Simulation summary

DFT-PBEsol predicts that AlBPSb (Pm) (remark: doubtful: the k-mesh, or the interpolation on it, may be too coarse) has a DOS within ~0.2 eV of E_F of 0.141 states/eV per atom. DFT-PBEsol predicts that Ga₂In₂Sn₃ (P1̄, no. 2) has a DOS within ~0.2 eV of E_F of 0.452 states/eV per atom. MACE-MPA-0 (machine-learned potential) predicts that GaHfNi (P6̄2m, no. 189) (+3% [0001] uniaxial strain, lateral dimensions fixed) has an E_strained − E_unstrained of 7.105 meV atom⁻¹ and a uniaxial stress (+ tensile, − compressive) of 4.603 GPa. hybrid DFT (HSE06) predicts that HfSn2PtS8 (P3m1) (+3.6% biaxial strain in the (0001) plane) has a theoretical minimum vertical band gap of 2.018 eV and a median photon energy hν for optical transitions of 5.138 eV. DFT-PBEsol gives Co₂NiPt (P4/mmm, no. 123) ((001) plane strained biaxially by -1.6%) a net magnetization of 1.13 μ_B/atom. DFT-PBEsol gives Au₈In₂Sb (C2/m, no. 12) a formation enthalpy of -0.05 eV atom⁻¹. DFT (r2SCAN) gives Co₆W (I4/mmm, no. 139) a degree of spin polarisation around E_F of -44.63 % and a maximum local spin moment of 1.942 μB. DFT (LDA) gives Ge₄IrNiZr₂ (Pm, no. 6) (ε_[001] = -1.5%, uniaxial) a DOS within ~0.2 eV of E_F of 0.364 states/eV per atom. hybrid DFT (HSE06) gives ZrPdGe (P63mc) a formation enthalpy of -0.99 eV atom⁻¹. hybrid DFT (HSE06) predicts that GaMg₂N₄Sb (Pm, no. 6) has a theoretical E_g of 1.78 eV. DFT (r2SCAN) gives ordered Hf₀.₅Zr₀.₅O₂ (I4₁/a, no. 88) ((001) plane strained biaxially by +1%) a V/N of 11.3 Å^3/atom. HISS predicts that Al₂Bi₃Lu₃N (Fmm2, no. 42) (constrained to the Lu₃Sc₃Al₂N lattice) has a DOS within ~0.2 eV of E_F of 0.331 states/eV per atom.